Computed values

At the HSE06 level, F on O's site next to interstitial H in InGaZnO4 (P2/m) (an ordered alloy) (remark: at or just beyond a band edge in HSE06) shows a (+2/0) charge transition level above the VBM of 3.21 eV and a (+2/0) charge transition level below the CBM of -0.23 eV. According to DD-RSH-CAM, interstitial Se in Ba3P2Se8 (P21/c) has a (+2/0) charge transition level above the VBM of 0.68 eV, a (+2/0) charge transition level below the CBM of 1.77 eV, a (0/-2) charge transition level above the VBM of 2.00 eV and a (0/-2) charge transition level below the CBM of 0.45 eV. At the HSE06 level, an I atom occupying a Te lattice site (I_Te) in In2Te3 (I41md) (4a position with (x, y, z) = (0, 0, 0.61)) (remark: further charges may be stable) shows a (+1/-1) charge transition level above the VBM of 1.23 eV and a (+1/-1) charge transition level below the CBM of 0.68 eV. According to r2SCAN with HSE06 band edges, a H interstitial defect (H_i) in BaV2TeO8 (P21/c) has a (+1/0) charge transition level above the VBM of 1.94 eV and a (+1/0) charge transition level below the CBM of 1.94 eV. According to HSE06, a C atom occupying an O lattice site (C_O) in Na14Cd2O9 (P-3) (on the 6g position, fractional coordinates 0.04, 0.69, 0.66) (remark: further charges may be stable) has a (+4/+2) charge transition level above the VBM of 1.48 eV, a (+4/+2) charge transition level below the CBM of 1.40 eV, a (+2/+1) charge transition level above the VBM of 2.18 eV, a (+2/+1) charge transition level below the CBM of 0.70 eV, a (+1/0) charge transition level above the VBM of 2.83 eV and a (+1/0) charge transition level below the CBM of 0.06 eV. According to r2SCAN+rVV10 with HSE06 band edges, a vacancy on the Te sublattice (V_Te) in Mg2TeS (P3m1) (remark: further charges may be stable) has a (+2/+1) charge transition level above the VBM of 0.72 eV, a (+2/+1) charge transition level below the CBM of 1.67 eV, a (+1/0) charge transition level above the VBM of 0.99 eV and a (+1/0) charge transition level below the CBM of 1.41 eV. At the HSE06 level, Ba vacancy in Ba3Sn2O7 (I4/mmm) (site 4e at 0 0 0.19) (remark: further charges may be stable) shows a (+2/-1) charge transition level above the VBM of 0.56 eV, a (+2/-1) charge transition level below the CBM of 2.98 eV, a (-1/-2) charge transition level above the VBM of 0.83 eV and a (-1/-2) charge transition level below the CBM of 2.71 eV. According to DD-RSH-CAM, a Li atom occupying a Mg lattice site (Li_Mg) in MgHgTe2 (I-42d) has a (+1/-1) charge transition level above the VBM of 0.44 eV and a (+1/-1) charge transition level below the CBM of 1.58 eV.